Task: estimate the r2SCAN result for CoTe (cobalt telluride) (P6₃/mmc).
Answer: DOS within ~0.2 eV of E_F 0.739 states/eV per atom and mean Fermi velocity ⟨v_F⟩ 3.579 10⁵ m/s

Task: estimate the PBEsol result for ZrIrNiSi₂ (zirconium iridium nickel silicide) (I-4m2).
Answer: DOS within ~0.2 eV of E_F 0.536 states/eV per atom, Voigt–Reuss–Hill shear modulus 95.78 GPa, aggregate Young's modulus Y (VRH) 248.7 GPa, second-order elastic constant C11 299.2 GPa, second-order elastic constant C12 137.6 GPa and second-order elastic constant C13 157.3 GPa

Task: estimate the r2SCAN+D4 result for BiSbTe (C2/m) (under 1 GPa pressure).
Answer: DOS within ~0.2 eV of E_F 0.133 states/eV per atom

Task: estimate the HSE06 result for VMoN (vanadium molybdenum nitride) (P31m) (with the lattice vectors of TiMoN).
Answer: DOS within ~0.2 eV of E_F 0.557 states/eV per atom

Task: estimate the PBEsol result for W3VCN (Imm2) (-3% biaxial strain in the (010) plane).
Answer: DOS within ~0.2 eV of E_F 0.391 states/eV per atom, strain energy per atom 55.59 meV atom⁻¹ and average in-plane normal stress (+ tensile, − compressive) -27.28 GPa

Q: What does HSEsol give for Nb4N5 (I4/m) (-1.6% biaxial strain in the (001) plane)?
A: The DOS within ~0.2 eV of E_F is 0.137 states/eV per atom, the strain energy per atom is 12.70 meV atom⁻¹ and the average in-plane normal stress (+ tensile, − compressive) is -12.25 GPa.

Task: estimate the HSE06 result for LaRuGe₂ (lanthanum ruthenium germanide) (R-3m).
Answer: DOS within ~0.2 eV of E_F 0.521 states/eV per atom, mean Fermi velocity ⟨v_F⟩ 4.862 10⁵ m/s, second-order elastic constant C11 200.1 GPa, second-order elastic constant C12 133.1 GPa, second-order elastic constant C13 74.35 GPa and second-order elastic constant C33 140.7 GPa

Task: estimate the PBEsol result for AgAsCl₆Cs (C2) (-0.5% uniaxial strain parallel to [001]) (remark: doubtful: the average over energy may be far from the value at the Fermi level itself, and can even change the other way).
Answer: DOS within ~0.2 eV of E_F 0.571 states/eV per atom

Q: What does LDA give for Pt₂S₂Se₄Zr (P3m1) (strained +3% in shear between [11-20] and [1-100])?
A: The DOS within ~0.2 eV of E_F is 0.135 states/eV per atom.

Task: estimate the HSE06 result for ordered Ta₀.₇₅Nb₀.₂₅W (P4/mmm).
Answer: DOS within ~0.2 eV of E_F 0.648 states/eV per atom, Voigt–Reuss–Hill shear modulus 54.05 GPa, aggregate Young's modulus Y (VRH) 151.6 GPa, second-order elastic constant C11 367.8 GPa, second-order elastic constant C12 196.4 GPa and second-order elastic constant C13 207.5 GPa

Task: estimate the PBEsol+SOC result for Fe₃As₂ (iron arsenide) (P-3m1) (with the lattice vectors of Ru₃As₂) (remark: doubtful).
Answer: DOS within ~0.2 eV of E_F 1.075 states/eV per atom, maximum site-projected spin moment 2.320 Bohr magnetons and largest single-atom μ_orb (magnitude) 0.077 Bohr magnetons

Task: estimate the r2SCAN result for BaNi₂P₂ (barium nickel phosphide) (I4/mmm) (biaxially strained by +3.6% in the (001) plane, cell otherwise fixed).
Answer: DOS within ~0.2 eV of E_F 0.668 states/eV per atom, strain energy per atom 24.99 meV atom⁻¹ and average in-plane normal stress (+ tensile, − compressive) 5.651 GPa

Task: estimate the HSE06 result for ZrScAg8 (P4/m).
Answer: DOS within ~0.2 eV of E_F 0.194 states/eV per atom

Q: What does r2SCAN-L give for Ag₃Sb (silver antimonide) (Pmmn)?
A: The DOS within ~0.2 eV of E_F is 0.206 states/eV per atom.

Task: estimate the r2SCAN result for the Y-Ga compound YGa (Cmcm) (with the lattice vectors of YSi).
Answer: DOS within ~0.2 eV of E_F 0.702 states/eV per atom and mean Fermi velocity ⟨v_F⟩ 3.312 10⁵ m/s

Task: estimate the LDA result for ZrInAl2 (P4/mmm).
Answer: DOS within ~0.2 eV of E_F 0.514 states/eV per atom